{"compound": "trigonal Pd3AgCu2", "space_group": "P-3m1", "system": "(10-10) face, 7.1 Å thick layer", "method": "DFT (PBEsol)", "E_vac − EF [eV]": 4.92}
{"compound": "orthorhombic chrome carbide", "space_group": "Cmcm", "system": "Fe_Cr defect (site 2 of 2), on 1 of 18 sublattice sites", "method": "v2-sregTM", "density of states within about 0.4 eV of the Fermi energy [states/eV per atom]": 0.811}
{"compound": "tetragonal NbRh2Cu", "space_group": "P4/mmm", "system": "Nb_Cu^× defect, 32-atom simulation cell, with respect to the elemental phases", "method": "DFT (PBEsol)", "energy of formation [eV]": 0.70}
{"compound": "Hf4Fe", "system": "(100)-oriented slab, about 12 Å thick, with zirconium in place of the outermost hafnium", "method": "v2-sregTM", "theoretical band gap [eV]": 0.00}
{"compound": "Au3Ag2Bi3", "space_group": "P63/mcm", "system": "Cd substituting for Ag, 1 in 8", "method": "DFT (r2SCAN)", "unit-cell parameter a [angstrom]": 8.567, "length of lattice vector c [angstrom]": 5.750, "mean dopant-site bond length (CN = 8) [angstrom]": 2.946, "relative change in mean atomic volume [%]": 0.587}
{"compound": "LaPd2Sn2", "space_group": "C2/m", "method": "PET-OMat-S (machine-learned potential)", "remark": "without LO-TO splitting", "top zone-centre optical mode [1/cm]": 197}
{"compound": "La3Ag2Ga4", "space_group": "C2/m", "method": "DFT (PBEsol)", "remark": "without LO-TO splitting", "top zone-centre optical mode [1/cm]": 191}
{"compound": "Ga2SiTe", "space_group": "I-42d", "system": "As substituting for Si, 1 in 8", "method": "hybrid DFT (HSE06)", "theoretical largest energy gap near the Fermi level [eV]": 1.248, "theoretical gap between the highest occupied and lowest unoccupied levels [eV]": 0.000}
{"compound": "monoclinic Au3InSbBi", "space_group": "P21/m", "system": "(001) face, 8.8 Å thick layer", "method": "HLE17", "density of states within about 0.2 eV of the Fermi energy [states/eV per atom]": 0.413}
{"compound": "CdZn2STe2", "space_group": "P3m1", "system": "(11-20) surface, 6.4 Å film", "method": "PBEsol+D3(BJ)", "electron affinity (EA) [eV]": 3.62}
{"compound": "monoclinic Ga2S3", "space_group": "Cc", "system": "Mn substituting for Ga (site 1 of 2), 1 in 24", "method": "DFT (PBEsol)", "total spin moment ms of the cell [μB]": 4, "maximum atom-resolved spin moment [μB]": 3.449}
{"compound": "monoclinic NiAu2Zn2", "space_group": "C2/m", "method": "vdW-DF2", "density of states within about 0.2 eV of the Fermi energy [states/eV per atom]": 0.414}
{"compound": "tetragonal Sc4AsS4", "space_group": "I4/m", "system": "Ge_As defect, on 1 of 4 sublattice sites", "method": "HSEsol", "density of states within about 0.4 eV of the Fermi energy [states/eV per atom]": 0.226}
{"compound": "trigonal HfZrAsP", "space_group": "P-3m1", "method": "DFT (PBEsol)", "elastic stiffness constant C33 [GPa]": 246.5, "elastic stiffness constant C44 [GPa]": 134.4, "isotropic Poisson ratio (VRH)": 0.259, "polycrystalline longitudinal sound velocity [km s⁻¹]": 5.479, "vt (polycrystal) [km s⁻¹]": 3.125, "Debye temperature ΘD from the average sound velocity [K]": 390.5}
{"compound": "BaLaAl2Ge2", "space_group": "P-3m1", "system": "Hg substituting for Al, 1 in 8", "method": "DFT (r2SCAN)", "unit-cell parameter a [angstrom]": 4.330, "length of lattice vector c [angstrom]": 9.709, "mean dopant-site bond length (CN = 3) [angstrom]": 2.588, "relative change in mean atomic volume [%]": 1.099}
{"compound": "monoclinic Ga2AlPAs2", "space_group": "C2", "system": "Va_As^× defect (site 3 of 4), 48-atom simulation cell, with respect to the elemental phases", "method": "DFT (r2SCAN)", "energy of formation [eV]": 3.86}